With r²SCAN, we obtain for TiCrB₄ (titanium chromium boride) (Immm, #71) a mean Bader effective charge Q_B of Ti of 1.55 e, a mean Bader effective charge Q_B of Cr of 1.09 e and a mean Bader effective charge Q_B of B of -0.66 e.

With r²SCAN, we obtain for Zr2ZnP (Amm2) a mean Bader effective charge Q_B of Zr of 1.33 e, a mean Bader effective charge Q_B of Zn of -0.94 e and a mean Bader effective charge Q_B of P of -1.72 e.

Calculations on ZrPd8Cu2 (C2/m) with r²SCAN yield a mean Bader effective charge Q_B of Zr of 1.84 e, a mean Bader effective charge Q_B of Pd of -0.29 e and a mean Bader effective charge Q_B of Cu of 0.25 e.

With r²SCAN, we obtain for BaCaAu₂In intermetallic (I4̄m2, #119) a mean Bader effective charge Q_B of Ba of 1.30 e, a mean Bader effective charge Q_B of Ca of 1.34 e, a mean Bader effective charge Q_B of Au of -1.22 e and a mean Bader effective charge Q_B of In of -0.20 e.

With r²SCAN, we obtain for ZrRhIr₂ intermetallic (P4/mmm, #123) a mean Bader effective charge Q_B of Zr of 1.83 e, a mean Bader effective charge Q_B of Rh of -0.39 e and a mean Bader effective charge Q_B of Ir of -0.72 e.

With r²SCAN, we obtain for Ta₅W₄Cr intermetallic (P4/mmm, #123) a mean Bader effective charge Q_B of Ta of 0.62 e, a mean Bader effective charge Q_B of W of -0.73 e and a mean Bader effective charge Q_B of Cr of -0.21 e.

Calculations on Ba4Ta2O9 (P-3c1) with r²SCAN yield a mean Bader effective charge Q_B of Ba of 1.58 e, a mean Bader effective charge Q_B of Ta of 2.95 e and a mean Bader effective charge Q_B of O of -1.36 e.

Calculations on C₈H₁₂NO₅PS₂ (P2₁/m, #11) with r2SCAN+rVV10 yield a mean Bader effective charge Q_B of C of 0.14 e, a mean Bader effective charge Q_B of H of 0.14 e, a mean Bader effective charge Q_B of P of 3.40 e, a mean Bader effective charge Q_B of O of -1.39 e, a mean Bader effective charge Q_B of N of -1.41 e and a mean Bader effective charge Q_B of S of 1.06 e.